Formula  Case  Functional  Remark  Result
amorphous In-Zn mixed oxide with a molar In-to-Zn ratio of 2:1  O atom (bonded to 3 In at 2.04 to 2.12 Å), quenched structure 6, no defects  r2SCAN with semicore states  such values missed their lab check; a learned potential made the glass  ¹⁷O quadrupole coupling C_Q (eQV_zz/h) 5.11 MHz
gas-phase ligand exchange between Zr(N(CH3)2)4 and BH3 yielding ZrH(N(CH3)2)3 and BH2N(CH3)2  -  transition-state theory with Eckart tunneling on ωB97M-V//ωB97X-D3(BJ)  not checked against measurements; in ωB97M-V at 300 °C it's limited by collisions, so only an upper bound; a lower saddle may exist; overstated, as the saddle lies below the reactants; the pair may be trapped as a complex  log10 of the per-collision reaction probability at 100 °C in the high-pressure limit 0.0; log10 of the per-collision reaction probability at 200 °C in the high-pressure limit 0.0; log10 of the per-collision reaction probability at 300 °C in the high-pressure limit 0.0; log10 of the per-collision reaction probability at 400 °C in the high-pressure limit 0.0